crystal & symmetry & system & functional & remark & result \\
\hline
cubic GaN(110)/tetragonal InGaSb2(100) [zincblende (110)] stack & - & - & r2SCAN+rVV10 & - & work of separation W_sep 1.04 J m⁻²; smallest cross-interface atomic separation 2.25 Å; interface dipole Δ 0.135 eV \\
cubic AlAs(110)/cubic Rb2TeCl6(110) stack & - & - & r2SCAN+rVV10 & - & work of separation W_sep 0.797 J m⁻²; smallest cross-interface atomic separation 2.18 Å; interface dipole Δ 0.987 eV \\
SbTe2 & P-3m1, no. 164 & partner: MgO(001), face: (0 0 1) & r2SCAN+rVV10 & - & interfacial adhesion work with MgO(001) computed using r2SCAN+rVV10 0.33 J m⁻²; interface energy γ_int on MgO(001) from r²SCAN+rVV10 1.13 J m⁻² \\
cubic TiN(100)/rhombohedral LaCuO2(01-12) stack & - & - & r2SCAN+rVV10 & - & smallest cross-interface atomic separation 2.05 Å; interface dipole Δ 0.620 eV \\
Gd3Si5/AlGaAs2(001) & - & - & r2SCAN with HSE06 band edges & this method failed a lab check: a barrier's change between two contacts on one III–V crystal; this method failed a lab check: a barrier's change between two nitrides or other such compounds on Si or Ge; 4f levels left out & Schottky barrier Φ_n 0.413 eV; Schottky barrier Φ_p 1.33 eV \\
W2C(111)/Au(001) interface & - & - & r2SCAN+rVV10 & - & work of separation W_sep 2.95 J m⁻²; adhesion work (no more than twice the surface energy of the metal) 2.79 J m⁻²; contact angle (CA) 0 °; interfacial separation 1.65 Å \\
cubic Nb(110) on top of tetragonal Mg2NF(001), fit 4 & - & - & r2SCAN+rVV10 with HSE06 band edges & this method failed a lab check: a barrier's change between two metals on one substrate & Schottky barrier Φ_n 1.21 eV; Schottky barrier Φ_p 2.46 eV \\
tetragonal AgInS2(101) on a monoclinic Ba2ZnO3(010) substrate & - & - & r2SCAN+rVV10 with HSE06 band edges & - & ΔE_v (AgInS2 relative to Ba2ZnO3) -0.313 eV; ΔE_c (AgInS2 relative to Ba2ZnO3) -3.33 eV \\